{"compound": "BaPd8P4", "space_group": "I4/m", "method": "DFT (r2SCAN)", "width of hyperbolic range [eV]": 0.00, "mean interband ε2 from 800 to 2500 nm": 38}
{"compound": "BaBi(BF4)F6", "space_group": "Pnma", "method": "hybrid DFT (HSE06)", "calculated least direct gap [eV]": 4.91, "calculated band gap with spin-orbit coupling [eV]": 4.95, "calculated least direct gap with spin-orbit coupling [eV]": 4.95}
{"compound": "Nb2RuZn3", "space_group": "P63/mmc", "method": "DFT (r2SCAN)", "field gradient Vzz (Nb) [×10²¹ V/m²]": 7.23, "field gradient's asymmetry (Nb)": 0.00, "quadrupole coupling size (Nb) [MHz]": 55.9, "highest NQR line (Nb) [MHz]": 9.32, "field gradient Vzz (Ru) [×10²¹ V/m²]": 2.82, "field gradient's asymmetry (Ru)": 0.00}
{"compound": "K2YIO6", "space_group": "Fm-3m", "method": "DFT (r2SCAN)", "electrons per atom (filled shells, K 3p)": 6.0, "band centre from the valence band top (filled shells, K 3p) [eV]": -11.35, "electrons per atom (filled shells, Y 4d)": 1.3, "band centre from the valence band top (filled shells, Y 4d) [eV]": -3.12, "electrons per atom (filled shells, I 5p)": 1.4, "band centre from the valence band top (filled shells, I 5p) [eV]": -6.07}
{"compound": "C9H10N2O5", "space_group": "P-1", "method": "r²SCAN+rVV10", "electron density of states mass [m_e]": 4.0, "effective density of conduction states at 300 K [per cm³]": 2e+20, "distance to the next conduction band [eV]": 0.30, "hole mass [m_e]": 4.9, "hole density of states mass [m_e]": 6.3, "effective density of valence states at 300 K [per cm³]": 3.9e+20}
{"compound": "UTiF6", "space_group": "Immm", "method": "r²SCAN+U", "mean Bader charge (U) [e]": 2.46, "mean Bader charge (Ti) [e]": 2.22, "mean Bader charge (F) [e]": -0.78}
{"compound": "Na4Cr2O8·3H2O", "space_group": "Fdd2", "method": "r²SCAN shifted to the HSE06 gap", "refractive index at 589 nm (along a)": 1.84, "refractive index at 589 nm (along b)": 1.85, "refractive index at 589 nm (along c)": 1.83}
{"compound": "PrFe4As12", "space_group": "Im-3", "method": "DFT (r2SCAN)", "mean spins with what they induce (Fe) [μB]": 0.23}
{"compound": "RbPbSbO4", "space_group": "P21/m", "method": "r²SCAN shifted to the HSE06 gap", "onset of direct absorption at 1 per μm [eV]": 4.35, "calculated onset above band gap [eV]": 0.14, "onset of direct absorption at 10 per μm [eV]": 4.44, "direct absorption at 589 nm [per μm]": 0.00, "efficiency of an ideal solar cell 0.5 μm thick by direct absorption [%]": 0.0}
{"compound": "langasite-type Sr3Fe3SbSi2O14", "method": "r²SCAN+U", "gap slope with pressure [meV/GPa]": -2.1, "calculated gap slope with log volume [eV]": 0.22, "calculated least direct gap slope with log volume [eV]": 0.23, "log moment slope with log volume": 0.06, "hydrostatic bulk modulus [GPa]": 101}
{"compound": "Sr4BiAsI2", "space_group": "P2/m", "method": "r²SCAN+rVV10", "calculated least direct gap with spin-orbit coupling [eV]": 0.89}
{"compound": "YScB4", "space_group": "P6/mmm", "method": "DFT (r2SCAN)", "electrons per atom (filled shells, Y 4d)": 2.0, "band centre from the Fermi level (filled shells, Y 4d) [eV]": -2.84, "electrons per atom (filled shells, Sc 3d)": 1.8, "band centre from the Fermi level (filled shells, Sc 3d) [eV]": -2.57, "electrons per atom (filled shells, B 2p)": 2.5, "band centre from the Fermi level (filled shells, B 2p) [eV]": -3.27}